ScGe2SbS5, sheet / rVV10 / E_f -0.79 eV atom⁻¹
Pb2HfZrO6 in P4mm, no. 99, 2 + 2 superlattice / GGA-PBE (remark: doubtful: it includes the strain energy of another functional's geometry) / E_f -2.53 eV atom⁻¹
Cd2Zn2SeTe3 in Pmm2 / GGA-PBE / E_f -0.49 eV atom⁻¹
Y2InN3 in Immm / LDA (remark: doubtful: it includes the strain energy of another functional's geometry) / E_f -1.37 eV atom⁻¹